Computed values

Pb substituting for Ba (site 1 of 2) in Ba3HfTi2O9 (Pmm2) (1 in 6) was studied in r²SCAN+rVV10, where its ΔE_sub equals 4.50 eV.
Within PET-MAD-S 1.6 (machine-learned potential), As incorporated on the Ge sublattice (As_Ge) (9-fold site) in Pd6Ge2Si (No. 143) (on 1 of 6 sublattice sites) is found to have a ΔE_sub of 0.33 eV.
Within PBE+D3(BJ), Bi substituting for Sn (site 2 of 3) in Sn3S2Se4 (P3m1) (1 in 12) is found to have a ΔE_sub of 0.98 eV.
Within r2SCAN, Pb incorporated on the Bi sublattice (Pb_Bi) (site 1 of 3) in a sheet of Bi3SbTe6 (on 1 of 6 sublattice sites) (remark: doubtful: it includes the strain energy of another functional's geometry) is found to have a ΔE_sub of 0.24 eV.
Within PBE, vanadium incorporated on the Mo sublattice (site 1 of 2) in MoN (molybdenum mononitride) (No. 194) (on 1 of 16 sublattice sites) (remark: doubtful: it includes the strain energy of another functional's geometry) is found to have a ΔE_sub of -1.76 eV.
Within MACE-MPA-0 (machine-learned potential), Se substituting for P in Sn4As3P (Pm-3m) (1 in 4) is found to have a ΔE_sub of -0.96 eV.
Within RPBE, Pb incorporated on the Bi sublattice (Pb_Bi) in Li2MgBi (No. 123) (on 1 of 8 sublattice sites) (remark: doubtful: it includes the strain energy of another functional's geometry) is found to have a ΔE_sub of 0.71 eV.
Sb substituting for Ge in Co3PdGeSi3 (R3) (1 in 4) was studied in PBEsol, where its ΔE_sub equals 1.54 eV.
Nb substituting for Mo in WMoSTe3 (P3m1) (1 in 4) was studied in PBE (remark: doubtful: it includes the strain energy of another functional's geometry), where its ΔE_sub equals -1.04 eV.
Within PBEsol, Fe incorporated on the Ti sublattice (Fe_Ti) (site 1 of 2) in BaSrTi2O6 (BST50) (No. 8) (on 1 of 6 sublattice sites) is found to have a ΔE_sub of 6.40 eV.
Hf incorporated on the Ta sublattice (Hf_Ta) in Ta2WRu (No. 123) (on 1 of 16 sublattice sites) was studied in r2SCAN, where its ΔE_sub equals -0.17 eV.
Mn substituting for Co in hcp Co (P63/mmc) (1 in 36) was studied in r2SCAN (remark: doubtful: it includes the strain energy of another functional's geometry), where its ΔE_sub equals 0.34 eV.
Sb incorporated on the Si sublattice (Sb_Si) (site 1 of 2) in ScSi2TaO8 (No. 119) (on 1 of 6 sublattice sites) was studied in LDA (remark: doubtful: it includes the strain energy of another functional's geometry), where its ΔE_sub equals 7.80 eV.
Within r²SCAN+rVV10, Si incorporated on the Al sublattice (Si_Al) in ScGaAlInO6 (No. 146) (on 1 of 4 sublattice sites) is found to have a ΔE_sub of 3.29 eV.
O incorporated on the N sublattice (O_N) (next to 4 Hf and 2 Ti) in HfTi2N3 (No. 139) (on 1 of 15 sublattice sites) was studied in SevenNet-0 (machine-learned potential), where its ΔE_sub equals -1.38 eV.
Within PET-OMat-S (machine-learned potential), Al incorporated on the Si sublattice (Al_Si) (next to 5 Si, 1 Ta and 4 W) in TaW3Si8 (No. 65) (on 1 of 24 sublattice sites) is found to have a ΔE_sub of 0.25 eV.